Compound & Symmetry & System & Theory & Remark & Result \\
\hline
AlN & - & sulfur on the nitrogen site neighboring titanium on the aluminum site (S_N–Ti_Al), charge 0, spin 1, about C3v symmetry, nucleus: Al with 4 N at 1.84 to 1.91 Å, 3.19 Å from the atom with the most spin, mean of 6 alike & DD-PBE0 on HSE06 geometries & the isotropic part lacks core polarization & isotropic ²⁷Al hyperfine coupling a 2.50 MHz; axial ²⁷Al hyperfine coupling b (A∥ = a + 2b) 0.49 MHz \\
Ru(0001), with a quarter layer of O in hcp hollows (2×2) & - & recoil ejection of O from the surface, kick 50° from the outward normal at a random open azimuth to the O atom, which has 3 O-Ru bonds to the surface and is outermost, 1.01 nm² cell at 0 K & r2SCAN & this method missed its lab check on differences between elements' cohesive energies & frozen-atom removal energy (to take neutral O far away with every atom frozen) 5.98 eV \\
amorphous In-Ga-Zn oxide (In:Ga:Zn = 1:2:1) & - & O atom (bonded to 2 In and 1 Ga at 1.82 to 2.09 Å), defect-free, quenched sample 8 & LAK on r²SCAN geometries & such values missed their lab check; a learned potential made the glass & quadrupole coupling C_Q of ¹⁷O 4.82 MHz \\
Cu3Sn & Pmmn & D0a structure, axes b < c < a, in tension along [100], other stresses relaxed & r2SCAN & - & transverse strain (along [010], at 1% tensile strain) -0.2 %; transverse strain (along [010], at 2.5% tensile strain) -0.6 %; transverse strain (along [010], at 5% tensile strain) -1.2 %; transverse strain (along [010], at 7.5% tensile strain) -2.0 %; transverse strain (along [010], at 8.8% tensile strain) -2.3 %; transverse strain (along [010], at 10% tensile strain) -2.5 % \\
cathodic half-reaction [Cu(C3H6NO2)(H2O)4]⁺ + e⁻ → [Cu(C3H6NO2)(H2O)] + 3 H2O in aqueous medium & - & ligand, in any protonation state: β-alaninate & ωB97M-V/SMD//B3LYP-D4 with 12 explicit outer waters & the method's mean absolute error on like measurements is 0.19 V & standard reduction potential vs SHE -0.06 V \\
W substituting for Co at the coincidence interface of Si-terminated CoSi2(111) with N-terminated WC-type TaN(0001) & - & one solute atom per 0.86 nm², matched at 7:12 surface cells, rotated by 10.9°, TaN strained by -2.2% and -2.2% & r2SCAN & this method missed its lab check; an idealized interface, with no sites tried inside the TaN; a lower structure may exist; the clean interface may be only metastable; the conductor would break within itself first; the fracture surfaces are metastable & Rice-Wang change in the work of separation per solute atom (negative if embrittling) (solute on the CoSi2 fracture surface) 1.70 eV; change in the work of separation per area (solute on the CoSi2 fracture surface) 0.32 J/m² \\
borosilicate glass with four B to 15 Si (modelled as Si30B8O72) & - & one CO2 molecule, at one cell's bottleneck, in a ring of 9 Si, 1 B and 10 O atoms, centred 1.81 Å from the nearest atom of the undisturbed glass, closest contact C to O 2.49 Å & PBE0-D3(BJ) on r²SCAN+rVV10 geometries & not checked against measurements; the glass is a bond-switching model & barrier to permeation (highest point of the easiest path through the glass, relative to the free gas) 0.73 eV; barrier to diffusion (highest point of the easiest path through the glass, relative to the lowest site) 1.18 eV \\
adjacent Nb-on-W and P-on-Se substitution pair in suspended monolayer 2H-WSe2 & - & - & HSE06 & the spin is unsure; such sites, shapes and spins missed their lab check & net spin moment (charge 0) 2 μB \\
SiH2Cl2* → SiHCl2* + H* over Si-terminated NiSi2(111) in the presence of 5.2 CH2CHCH2 per nm² & - & 1.15 nm² cell & r²SCAN+rVV10//rev-vdW-DF2 & the same calculation in rev-vdW-DF2 missed its lab check on clean surfaces' barriers; the surface itself rearranges; the layer has a lower arrangement that the search missed; the barrier may be too high, as the path starts above the reactants' lowest state; the layer rearranges into a higher form than its reference, and a lower one may exist; the search may have missed a lower arrangement of the layer & activation barrier from the adsorbed reactant 1.72 eV; reverse activation barrier from the separately adsorbed products 2.03 eV \\
monoclinic HfO2 & P21/c & Ba on Hf's site next to Ti on Hf's site, charge -1, spin 1/2, about C1 symmetry, nucleus: Ba with 8 O at 2.37 to 3.14 Å, part of the defect, 4.39 Å from the atom with the most spin & DD-PBE0 on HSE06 geometries & this charge is never the stable one & quadrupole coupling eQVzz/h of ¹³⁷Ba -116 MHz; net spin on the atom (in its Voronoi cell) 0.012 electrons \\
NbSi2 & P6222 & C40 structure, in tension along [0001], other stresses relaxed & RPBE & not checked against measurements; in r2SCAN an instability sets in before the peak & engineering tensile strain at the peak stress 20 % \\
amorphous InGaZnO4 with 6.9 OH per nm² & - & C atom (bonded to 3 H and C) of intact adsorbed Pt(MeCp)Me3, coverage 0.86 per nm² & r²SCAN ΔSCF on r²SCAN+rVV10 geometries & not checked against measurements; one small patch, and a learned potential made the glass; the surface is metastable, as it has a lower form; partly dissociated, with a bond stretched by over 18%; a bond of the surface opens & core-level C 1s binding-energy shift (relative to C bonded to 3 H and C in gaseous Pt(MeCp)Me3) -1.10 eV; initial-state part of the C 1s shift (relative to C bonded to 3 H and C in gaseous Pt(MeCp)Me3) -0.26 eV; final-state (screening) part of the C 1s shift (relative to C bonded to 3 H and C in gaseous Pt(MeCp)Me3) -0.84 eV \\
α-cristobalite SiO2(101) surface with a single-silanol density of 4.9 nm⁻² & - & reaction O-WF5* + BH3 → O-WHF4* + BH2F (ligand swap with a co-reactant; following O-H* + WF6 → O-WF5* + HF; the grafted W is bonded to one O of the surface), 1.63 nm² cell & transition-state theory on ωB97M-V//r²SCAN+rVV10 & not checked against measurements; a higher saddle may lie on the way; a lower path may exist; the products lie above the transition state; this method's largest rise lies between other states & log10 of the rate constant of crossing the barrier in s⁻¹ (from the adsorbed state, 300 °C) 6.0; log10 of the rate constant of crossing the barrier in s⁻¹ (from the adsorbed state, 400 °C) 6.9 \\
the aqueous conversion of [Co(C2H3O2)3(H2O)3]⁻ (octahedral, quartet, ligand bound by 3 carboxyl O) to [Co(C2H3O2)3(H2O)]⁻ (octahedral, quartet, ligand bound by 5 carboxyl O) & - & balanced by liquid water; ligand, in any protonation state: acetate & ωB97M-V/SMD//B3LYP-D4 with 12 explicit outer waters and a learned potential's vibrations & not checked against measurements; unsure by about 10 kJ/mol & standard Gibbs energy change at 25 °C 20.0 kJ/mol \\
fluorinated α-Al2O3(0001), with 10.2 F per nm² & - & ligand transfer F* + Al(CH3)3 → CH3* + AlF(CH3)2, which hands CH3 to a top Al atom (originally bonded to 2 O and 2 F; already with 1 CH3 in place of as many F), 1.37 nm² cell & ωB97M-V//r²SCAN+rVV10 & not checked against measurements; the ligand ends on another atom; the starting surface has a lower form & reaction energy (from the separated reactants to the separated products) -0.43 eV \\
InAs:Al (F-43m, N_Al = 5.6×10²⁰ cm⁻³, 3.12% of In sites) & - & periodic array of neutral dopants, at the undoped r2SCAN+rVV10 lattice, no spin-orbit coupling & HSE06 on r²SCAN geometries & not checked against measurements & shift of the valence band edge on doping (aligned at the host's cores) -0.021 eV; spectral weight kept by the valence band edge 99 %; share of the valence band edge on Al 0.3 %; shift of the conduction band edge on doping (aligned at the host's cores) 0.008 eV; spectral weight kept by the conduction band edge 100 %; share of the conduction band edge on Al 1.1 % \\
h-BN & P63/mmc & B on N's site next to N on B's site, at the measured lattice, charge +1, spin 1/2, about Cs symmetry, nucleus: N with 3 B at 1.44 to 1.50 Å, 2.65 Å from the atom with the most spin & PBEsol on HSE06 geometries & - & isotropic ¹⁴N hyperfine coupling a 1.30 MHz; axial ¹⁴N hyperfine coupling b (A∥ = a + 2b) 2.81 MHz; quadrupole coupling eQVzz/h of ¹⁴N 0.11 MHz; net spin on the atom (in its Voronoi cell) 0.054 electrons \\
substitutional N on an O site near the amorphous HfO2/amorphous In2O3 interface & - & 0.6 Å into the amorphous In2O3 from interface 1 & HSE06 & one site in one model; a metastable level; the glass itself may hold the carrier; includes a wider rearrangement of the stack; this method missed its lab check & transition level above valence band of amorphous In2O3 (+3/+2) 1.92 eV \\
gas-phase ion-pair formation e⁻ + TeCl(OtBu) → TeCl⁻ + OtBu⁺ (rearranged) + e⁻ & - & - & PBE0-D3(BJ)//ωB97X-D3(BJ) & not checked against measurements & thermochemical threshold energy at 0 K 5.86 eV \\
OH-saturated 4H-SiC(0001) surface, one OH per top Si & - & reaction O-H* + InMe3 → O-InMe2* + CH4 (first ligand exchange), 0.98 nm² cell & HSE06-D3(BJ)//r²SCAN+rVV10 & on the hexagonally stacked one of this polytype's two terraces & computed gap of the thin slab with its surface states (before the step) 3.38 eV; highest occupied level of the slab (before the step, relative to vacuum) -6.30 eV; lowest unoccupied level of the slab (before the step, relative to vacuum) -2.92 eV; computed gap of the thin slab with its surface states (at the transition state) 3.38 eV; computed gap of the thin slab with its surface states (after the step, with any gaseous product gone) 3.37 eV; highest occupied level of the slab (after the step, with any gaseous product gone, relative to vacuum) -6.33 eV \\
MgBr2-on-ZrSe2 parallel bilayer in AbC CaB stacking (sites lettered from the bottom, anions in capitals) & - & sites lettered from the bottom, anions in capitals, strained to a common lattice & rev-vdW-DF2 & not checked against measurements & electrostatic potential step (vacuum above minus below) 135.3 mV \\
reaction Ni(CH2CHCH2)(Cp)* → Ni(CH2CCH2)(Cp)* + H* on Ni-terminated δ-Ni2Si(100) (axes b < a < c) precovered with 2.9 N(CH3)2 per nm² & - & 1.05 nm² cell & rev-vdW-DF2 & this method missed its lab check on clean surfaces' barriers; the layer rearranges into a higher form than its reference, and a lower one may exist; an adsorbate's ring lies on the surface, and has nearly left its metal & activation barrier from the adsorbed reactant 1.10 eV \\
an adatom of Pt on free-standing monolayer PdSe2 (pentagonal) & - & - & HSE06 & a charge is only barely stable & most stable charge with Fermi level in mid gap 0.00 e; highest stable charge 1 e; lowest stable charge -1 e \\
polar orthorhombic (Pca21) HfO2 with Gd on 6.25% of the cation sites and compensating vacancies on 1.56% of the O sites & - & clamped to the polar phase's (001) plane at -3% biaxial strain, in its own lowest orientation, one quasi-random Hf30Gd2O63 cell & LDA & not checked against measurements & shortest edge of the pseudocubic cell 4.846 Å; middle edge of the pseudocubic cell 5.043 Å; longest edge of the pseudocubic cell 5.261 Å \\
interstitial O in amorphous In-Ga-Zn oxide (In:Ga:Zn = 3:2:1) & - & at a site where it rests at charge 0 as a peroxide ion, with O bonded to In at 2.11 Å, In at 2.34 Å, In at 2.56 Å, and O bonded to In at 2.17 Å, In at 2.26 Å, In at 2.31 Å & DD-PBE0 & a learned potential made the glass; not checked against measurements, and a related check on crystals missed; a single hole may be bound too weakly; one site in one model; a lower form exists; includes a lasting rearrangement of the glass & transition level below conduction band (-1/-2) 1.55 eV; transition level above valence band (-1/-2) 1.81 eV \\
amorphous indium gallium zinc oxide with an atomic ratio of In:Ga:Zn = 1:3:2 & - & O atom (neighbours Ga at 1.89 Å (which has 5 O), Zn at 1.99 Å (4 O), Zn at 1.99 Å (4 O), Zn at 2.00 Å (4 O)), defect-free, quenched sample 8 & LAK ΔSCF on r²SCAN geometries & not checked against measurements; a learned potential made the glass & core-level O 1s binding-energy shift (relative to its element's mean in the defect-free film) -0.24 eV \\
second intermediate in the aqueous cleavage of the Sn-N bond of SnF3-NHSn(OH)3 (a cluster model of the oxidised surface of a nitride of Sn) by H2O2 (keeping its O-O bond) & - & 3 further explicit waters, etchant at 1 mol/L, a path on which the metal first binds the new group; at this point: with the bond whole and a new group other than water on the metal & B3LYP-D4/C-PCM & - & Sn-N distance (bond to the leaving group) 2.168 Å \\
4H-SiC (P63mc) doped with zinc to 3.0×10²¹ cm⁻³ (6.25% of the silicon sites) & - & periodic array of neutral dopants, site beside 4 C (hexagonal), at the undoped r2SCAN lattice, site symmetry 3m, no spin-orbit coupling & HSE06 on r²SCAN geometries & not checked against measurements; another form is close in energy, and other methods may prefer it; its carriers are neither clearly free nor bound & shift on doping of the lowest level into which the conduction band edge splits (minority spin) 0.054 eV; spectral weight of the lowest level into which the conduction band edge splits (minority spin) 22 %; shift on doping of the second-lowest level into which the conduction band edge splits (minority spin) 0.169 eV; spectral weight of the second-lowest level into which the conduction band edge splits (minority spin) 34 %; shift on doping of the third-lowest level into which the conduction band edge splits (minority spin) 0.483 eV; spectral weight of the third-lowest level into which the conduction band edge splits (minority spin) 28 % \\
gaseous RhMe(CO)3 & - & name: tricarbonyl(methyl)rhodium & binary-encounter-Bethe (BEB) theory on G0W0 levels//ωB97X-D3(BJ) & not checked against measurements & total electron-impact ionization cross section at 70 eV 18.6 Å²; total electron-impact ionization cross section at 100 eV 18.6 Å²; total electron-impact ionization cross section at 200 eV 15.4 Å²; total electron-impact ionization cross section at 500 eV 9.45 Å²; total electron-impact ionization cross section at 1000 eV 5.83 Å² \\
c-In2O3 & - & hafnium on the indium site neighboring magnesium on the indium site (Hf_In–Mg_In), in its lowest form at each charge & HSE06 & the supercell may bias an open shell's anisotropy; not checked against measurements & slope of the formation energy with tensile biaxial strain in the (001) plane (charge +1, Fermi level at the valence band top, minimum over orientations) 20 meV/%; slope of the formation energy with tensile biaxial strain in the (001) plane (charge +1, Fermi level at the valence band top, maximum over orientations) 92 meV/%; slope of the formation energy with tensile strain under uniaxial stress along [110] (charge +1, Fermi level at the valence band top, minimum over orientations) 2 meV/%; slope of the formation energy with tensile strain under uniaxial stress along [110] (charge +1, Fermi level at the valence band top, maximum over orientations) 38 meV/% \\
otherwise clean GaSb(110) & - & reaction C2H5* → C2H5(g) (desorption of a radical) at a surface Ga atom, a neighbouring Sb bears nothing, 1.58 nm² cell & r²SCAN+rVV10 & - & length of the Ga-C bond before it breaks 1.99 Å \\
InAlP2 & P-4m2 & platinum on the indium site (Pt_In) & r2SCAN & the spin is unsure & local moment on the Pt atom (charge -2, in its PAW sphere) 0.34 μB \\